Computed values

KLaTi2O6 (P4/mmm), (001) biaxial strain, ε = -2% | DFT-LDA (remark: doubtful) | hole mass (harmonic mean over directions): 1.172 m_e
WMoSSe3 (P3m1), +1.5% [1-100]/[11-20] shear strain | rev-vdW-DF2 | hole mass (harmonic mean over directions): 0.923 m_e | energy relative to the unstrained cell: 1.062 meV/atom | shear stress: 1.145 GPa
CdHgPb3Se5 (Imm2) | DFT (PBE) | hole mass (harmonic mean over directions): 1.722 m_e
Hf2N2O (Cmc21) | DFT (PBEsol) (remark: doubtful) | hole mass (harmonic mean over directions): 1.903 m_e
TiSiO4 (Cmmm) | PBE+U | hole mass (harmonic mean over directions): 1.767 m_e
MgZn3O4 (Amm2), (010) biaxial strain, ε = -1.2% | SCAN | hole mass (harmonic mean over directions): 0.711 m_e
NaInO2 (R-3m), [11-20] axis strained uniaxially by -2% | LAK (remark: doubtful) | hole mass (harmonic mean over directions): 1.497 m_e
wurtzite GaP (P63mc), +0.8% biaxial strain in the (10-10) plane | DFT-LDA | hole mass (harmonic mean over directions): 0.211 m_e [expt.: unstrained GaP (phase not stated): hole mass = 0.6 m_e (4 K)]
Hf3Zr2O10 (R-3m), +4.5% biaxial strain in the (10-10) plane | DFT (PBEsol) | hole mass (harmonic mean over directions): 0.711 m_e | energy relative to the unstrained cell: 43.54 meV/atom | mean in-plane stress, positive in tension: 14.09 GPa
Ga4TeSe2S (Cm), -2.4% biaxial strain in the (001) plane | rev-vdW-DF2 | hole mass (harmonic mean over directions): 0.288 m_e | energy relative to the unstrained cell: 7.602 meV/atom | mean in-plane stress, positive in tension: -2.056 GPa
CdMgSSe (P3m1), +1.5% uniaxial strain along [1-100] | DFT (PBE) | hole mass (harmonic mean over directions): 0.408 m_e | energy relative to the unstrained cell: 0.799 meV/atom | uniaxial stress, positive in tension: 0.715 GPa
BaSrHfTiO6 (P4/nmm), -2.25% biaxial strain in the (001) plane, other dimensions held | DFT (PBE) (remark: doubtful) | hole mass (harmonic mean over directions): 1.419 m_e
Li2TaNbO6 (C2/m) | DFT-LDA (remark: doubtful) | hole mass (harmonic mean over directions): 1.335 m_e
HfSiC2 (P3m1) | r2SCAN meta-GGA (remark: doubtful) | hole mass (harmonic mean over directions): 3.231 m_e
Cu2GaAlSe4 (I-4), uniaxial [100] strain of +3%, laterally clamped | DFT (PBE) | hole mass (harmonic mean over directions): 0.180 m_e
LaAgTa2O7 (I-4m2), [110] axis strained uniaxially by -1% | r²SCAN+D3(BJ) (remark: doubtful) | hole mass (harmonic mean over directions): 2.517 m_e